PET-MAD, by classical dynamics gives KLaF4 (P4/mmm) (element: F, temperature: 800, vacancies: 0) an E_a for F diffusion (perfect crystal, uMLIP-MD) of 0.37 eV.